trigonal S₄SnTi (space group P3m1), neutral tin monovacancy (VSn) (site 2 of 2), 36-atom cell, μi = μi(pure element) by vdW-DF-cx (remark: doubtful: it includes the strain energy of another functional's geometry) => ΔEf 5.28 eV
SrPt3P (space group C2/m), neutral Ar interstitial, 30-atom cell, from the pure elements by rev-vdW-DF2 (remark: doubtful: it includes the strain energy of another functional's geometry) => ΔEf 4.62 eV
monoclinic GeSe₆Sn₅ (space group C2/m), neutral antisite tin on the selenium sublattice (SnSe) (site 1 of 2), 36-atom cell, μi = μi(pure element) by GAM (remark: doubtful: it includes the strain energy of another functional's geometry) => ΔEf 1.85 eV
trigonal Cd₂Hg₃S₆Zn (space group P3m1), neutral antisite cadmium on the zinc sublattice (CdZn), 48-atom cell, μi = μi(pure element) by PET-OMAD-S (machine-learned potential) => ΔEf 0.11 eV
PdPtSeTe₃, neutral tellurium monovacancy (VTe) (site 1 of 3) in a sheet, 24-atom cell, μi = μi(pure element) by DFT-r2SCAN (remark: doubtful: it includes the strain energy of another functional's geometry) => ΔEf 1.25 eV
Pd2Au3In3 (space group P31m), neutral Au-on-Pd antisite, 24-atom cell, from the pure elements by mBEEF (remark: doubtful: it includes the strain energy of another functional's geometry) => ΔEf 0.86 eV
hcp Ba (space group P63/mmc), neutral Ne interstitial, 36-atom cell, from the pure elements by DFT-r2SCAN => ΔEf 0.78 eV
trigonal Al₃N₆Sc₂Y (space group P3̄m1), neutral scandium monovacancy (VSc), 48-atom cell, μi = μi(pure element) by SevenNet-0+D3(BJ) (machine-learned potential) => ΔEf 8.19 eV